{"formula": "Sr2SnO2S2", "sg": "C2/m, no. 12", "case": "Se(S), site fraction 1/8", "xc": "r²SCAN+D3(BJ)", "substitution energy [eV]": 0.4}
{"formula": "bismuth oxytelluride", "sg": "I4/mmm, no. 139", "case": "Pd(Bi), site fraction 1/10", "xc": "SevenNet-0 (machine-learned potential)", "substitution energy [eV]": 0.6}
{"formula": "ordered ZnS0.25Se0.75", "sg": "I-42m, no. 121", "case": "Br(Se) (site 2 of 2), site fraction 1/12", "xc": "PET-OMat-S+D3(BJ) (machine-learned potential)", "substitution energy [eV]": 0.5}
{"formula": "Tl2ZnSnSe4", "sg": "I-42m, no. 121", "case": "Bi(Zn), site fraction 1/4", "xc": "DFT-r2SCAN", "substitution energy [eV]": 2.1}
{"formula": "Ti6Rh7Al16", "sg": "Fm-3m", "case": "Ni substituting for Rh (site 1 of 2), 1 in 7", "xc": "r²SCAN+rVV10", "substitution energy [eV]": 0.7}
{"formula": "MgMn5O8", "sg": "I-4m2, no. 119", "case": "Fe(Mn) (site 1 of 2), site fraction 1/10", "xc": "DFT-HSE06", "remark": "not the ground state; doubtful: it includes the strain energy of another functional's geometry", "substitution energy [eV]": 0.8}
{"formula": "Nb3Ni5Sb5", "sg": "P1, no. 1", "case": "Ti(Nb) (site 1 of 2), site fraction 1/6", "xc": "r²SCAN+rVV10", "substitution energy [eV]": -0.4}
{"formula": "Bi3InSe6", "sg": "Cm, no. 8", "case": "Ge(Bi) (site 1 of 3), site fraction 1/9", "xc": "DFT-PBEsol", "remark": "doubtful: it includes the strain energy of another functional's geometry", "substitution energy [eV]": 0.7}
{"formula": "Ag2HgSiSSe3", "sg": "Cm, no. 8", "case": "Te(S), site fraction 1/4", "xc": "r²SCAN+D3(BJ)", "substitution energy [eV]": 0.9}
{"formula": "trivanadium tetrasulfide", "sg": "P63/m, no. 176", "case": "Br(S) (4-fold site), site fraction 1/16", "xc": "r²SCAN+D3(BJ)-ATM", "remark": "doubtful: it includes the strain energy of another functional's geometry", "substitution energy [eV]": 0.8}
{"formula": "potassium dititanate", "sg": "C2/m, no. 12", "case": "P(O) (next to 1 Ti), site fraction 1/20", "xc": "DFT-PBEsol", "substitution energy [eV]": 5.9}
{"formula": "Ba2ZrFeO6", "sg": "Fm-3m, no. 225", "case": "Sr(Ba), site fraction 1/6", "xc": "DFT-PBEsol", "substitution energy [eV]": -0.1}
{"formula": "R-niobia", "case": "P(O) (next to 3 Nb), site fraction 1/30", "xc": "DFT-PBEsol", "substitution energy [eV]": 6.6}
{"formula": "austenite (elemental iron)", "case": "Cd(Fe), site fraction 1/27", "xc": "AM05", "remark": "doubtful: it includes the strain energy of another functional's geometry", "substitution energy [eV]": 1.0}
{"formula": "Pd3Ge", "sg": "I4/mcm", "case": "Li substituting for Pd (13-fold site), 1 in 24", "xc": "r²SCAN+D3(BJ)-ATM", "remark": "doubtful: it includes the strain energy of another functional's geometry", "substitution energy [eV]": -0.4}
{"formula": "La2Rh3PtP4", "sg": "C222", "case": "Fe substituting for Rh (4-fold site), 1 in 9", "xc": "DFT-HSE06", "remark": "doubtful: it includes the strain energy of another functional's geometry", "substitution energy [eV]": 0.6}
{"formula": "ScRh3B4", "sg": "P63/m, no. 176", "case": "Y(Sc), site fraction 1/4", "xc": "MS0", "remark": "doubtful: it includes the strain energy of another functional's geometry", "substitution energy [eV]": 0.8}
{"formula": "In2SnGeTe4", "sg": "P2/m, no. 10", "case": "Sb(Ge), site fraction 1/4", "xc": "PET-OMat-S (machine-learned potential)", "substitution energy [eV]": 0.0}
{"formula": "In4Al3P2As5", "sg": "Cm, no. 8", "case": "Si(As) (site 1 of 5), site fraction 1/15", "xc": "DFT-HSE06", "substitution energy [eV]": 2.3}
{"formula": "tantalum disilicide", "sg": "P3112, no. 151", "case": "Ag(Ta), site fraction 1/9", "xc": "r²SCAN-L", "substitution energy [eV]": 4.0}
{"formula": "Si2CN4", "sg": "Pc, no. 7", "case": "Mg(Si), site fraction 1/8", "xc": "DFT-r2SCAN", "substitution energy [eV]": 4.5}
{"formula": "MoP2", "sg": "Cmc21", "case": "Br substituting for P (4-fold site), 1 in 24", "xc": "OFR2", "remark": "doubtful: it includes the strain energy of another functional's geometry", "substitution energy [eV]": 2.1}
{"formula": "Au2Cu13", "sg": "P-1, no. 2", "case": "Cd(Au), site fraction 1/4", "xc": "DFT-PBEsol", "substitution energy [eV]": 0.4}
{"formula": "ScInGe2O7", "sg": "C2, no. 5", "case": "Zr(Sc), site fraction 1/4", "xc": "DFT-HSE06", "remark": "doubtful: it includes the strain energy of another functional's geometry", "substitution energy [eV]": 1.9}
{"formula": "fluorite-type cobalt disilicide", "sg": "Fm-3m, no. 225", "case": "As(Co), site fraction 1/8", "xc": "DFT (LDA)", "remark": "doubtful: it includes the strain energy of another functional's geometry", "substitution energy [eV]": 2.9}
{"formula": "Ga3Al2P2As3", "sg": "Cm", "case": "Pb substituting for Al (site 2 of 2), 1 in 6", "xc": "mBEEF", "remark": "doubtful: it includes the strain energy of another functional's geometry", "substitution energy [eV]": 2.7}
{"formula": "anti-NiAs-type niobium mononitride", "case": "Si(Nb), site fraction 1/18", "xc": "DFT-PBEsol", "substitution energy [eV]": 4.1}
{"formula": "SrCa2As2", "sg": "P-3m1, no. 164", "case": "Lu(Ca), site fraction 1/12", "xc": "vdW-DF-cx", "remark": "doubtful: it includes the strain energy of another functional's geometry", "substitution energy [eV]": 1.0}
{"formula": "Sr5Ge3", "sg": "I4/mcm, no. 140", "case": "Sb(Ge) (9-fold site), site fraction 1/12", "xc": "r²SCAN+SOC", "remark": "doubtful: it includes the strain energy of another functional's geometry", "substitution energy [eV]": -1.0}
{"formula": "IrAgCu6", "sg": "P4/mmm, no. 123", "case": "Mg(Ag), site fraction 1/4", "xc": "DFT-PBEsol", "substitution energy [eV]": -0.5}
{"formula": "ordered Sn0.25Si0.25Ge0.5", "sg": "P-4m2, no. 115", "case": "Pb(Si) (site 2 of 2), site fraction 1/6", "xc": "DFT-r2SCAN", "substitution energy [eV]": 0.4}
{"formula": "Fe3Ni4Al", "sg": "C2/m, no. 12", "case": "Ga(Al), site fraction 1/4", "xc": "PET-OMat-S (machine-learned potential)", "substitution energy [eV]": 0.5}